DFT-r2SCAN gives GaIn2Ag3 [No. 63] a 450 nm reflectance of 76 %, a 550 nm reflectance of 79 %, a 633 nm reflectance of 80 % and a 650 nm reflectance of 80 %.
DFT-r2SCAN gives Ca2Sr4Ba3 [No. 12] a nearest-neighbour Ca–Ca distance of 3.93 angstrom, a Sr–Ca nearest-neighbor distance of 4.00 angstrom, a nearest-neighbour Sr–Sr distance of 4.10 angstrom and a Ba–Ca nearest-neighbor distance of 4.16 angstrom.
r2SCAN+rVV10 predicts that TiPu2Tl3Te6 [No. 12] has a NV (300 K) of 4e+18 cm^-3, a splitting between the top valence band and the next same-spin band of 0.17 eV and an energy separation between the spin-up and spin-down valence-band maxima of 0.10 eV.
DFT-r2SCAN predicts that Sc4NBrCl4 [No. 12] has a Sc–N nearest-neighbor distance of 2.14 angstrom, a Sc–Cl nearest-neighbor distance of 2.54 angstrom and a Sc–Br nearest-neighbor distance of 2.87 angstrom.